Simulation summary

PBEsol ΔSCF on r²SCAN+rVV10 geometries gives an F atom (bonded to Si of the surface; one of 2 alike) of reacted SF4 (split into F2S (with no bond to the surface) and 2 × F (on Si)) on Si(100)-(2×1), with one OH and one H on each dimer, and every OH on the same side of the row (coverage 0.85 per nm²) (remark: not checked against measurements; the surface is metastable, as it has a lower form; other products may be lower) a core-level F 1s binding-energy shift (relative to F bonded to S in gaseous SF4, a mean over 4 such atoms) of -3.60 eV.
HSE06 ΔSCF on r²SCAN+rVV10 geometries predicts that an F atom (bonded to Si, and to Hf of the surface; F-Si 1.68 Å, F-surface Hf 2.32 Å) of intact adsorbed SiF4 on pristine (-111) facet of m-HfO2 (coverage 0.76 per nm²) (remark: not checked against measurements; at best metastable, as a reacted form is lower) has a core-level F 1s binding-energy shift (relative to F bonded to Si in gaseous SiF4) of -2.54 eV.